| Compound | Space group | Method | Remark | Result |
|---|---|---|---|---|
| orthorhombic Ca2PtSi3 | Fmmm, orthorhombic | r²SCAN | metallic, and in good metals electrons carry most of the heat | ratio of bulk to shear moduli (K/G) 1.60; compressional wave velocity 5.57 km/s; shear sound velocity 3.25 km/s; Debye-averaged speed of sound 3.61 km/s; Debye temperature θD 391 K; κ_min 0.89 W m-1 K-1 |
| C5H5AgN2O4 | C2/c | r2SCAN+rVV10 | - | average volume of silver atoms by Bader partitioning 19.0 Å³; average volume of carbon atoms by Bader partitioning 9.6 Å³; average volume of oxygen atoms by Bader partitioning 14.1 Å³; average volume of nitrogen atoms by Bader partitioning 9.1 Å³; average volume of hydrogen atoms by Bader partitioning 5.1 Å³ |
| tetragonal LaPd2P2 | P4/nmm, tetragonal | r²SCAN | - | mean net atomic charge of La from Bader analysis 1.65 e; mean net atomic charge of Pd from Bader analysis -0.32 e; mean net atomic charge of P from Bader analysis -0.51 e |
| cubic Dy6Zn23 | Fm-3m, cubic | r²SCAN | - | bare Drude plasma energy 3.28 eV; lowest bulk plasmon energy 12.84 eV; plasmonic quality factor −ε1/ε2 at 633 nm 0.14; total solar absorptance of an opaque surface 38 %; daylight transmittance of a 10 nm film 18 %; average interband contribution to Im(ε) in the 800–2500 nm range 44 |
| LaCo3Cr4O12 | Im-3 | r2SCAN+U | - | linear pressure coefficient of Eg 4.1 meV/GPa; calculated derivative of the band gap with respect to ln V -0.91 eV; calculated dE_g^dir/d ln V -1.32 eV; slope of ln(magnetic moment) vs. ln(volume) 0.40; bulk modulus of elasticity 222 GPa |
| tetragonal BaScIn2 | P4/mmm, tetragonal | r²SCAN | - | abs(CQ) for Sc 13.4 MHz; maximum scandium nuclear quadrupole resonance (NQR) frequency 2.86 MHz; EFG tensor eigenvalue Vzz for In -1.85 ×10²¹ V/m²; In-site field-gradient asymmetry parameter 0.00; abs(CQ) for In 34.6 MHz; maximum indium nuclear quadrupole resonance (NQR) frequency 5.76 MHz |
| rhombohedral LaRh(BO3)2 | R-3, rhombohedral | r2SCAN + SOC | - | valence-band spin splitting Δv 0.00 meV; linear-in-k valence-band spin-splitting parameter 0.00 eV Å; conduction-electron spin splitting 0.00 meV; CB spin-splitting coefficient α 0.00 eV Å |
| rock-salt AmS | - | r²SCAN | - | unscreened plasma frequency 1.77 eV; rms Fermi velocity ⟨v_F²⟩^(1/2) 2.94 ×10⁵ m/s; electrical resistivity times electron MFP 53.4 ×10⁻¹⁶ Ω m²; charge-current spin polarization Pj -4 % |
| LiSeF5 | Cc | r²SCAN | - | per-atom electron population of the occupied Se(4p) states 1.7; VBM-referenced center of mass of the occupied Se 4p partial DOS -5.33 eV; per-atom electron population of the occupied F(2p) states 5.6; VBM-referenced center of mass of the occupied F 2p partial DOS -2.70 eV |
| orthorhombic La3Ni2Rh2Si4 | Immm, orthorhombic | r²SCAN | - | C_abs/V of a small sphere in water (400–700 nm) 19 μm²/μm³; C_abs/V of a small sphere in water (700–1350 nm) 6.6 μm²/μm³ |
| Au3O4 | P21/c | r²SCAN | - | slope of ln(magnetic moment) vs. ln(volume) -2.63; bulk modulus of elasticity 77.8 GPa |
| Pb2V3O9 | P1 | r2SCAN+U | - | formation enthalpy -2.18 eV/atom |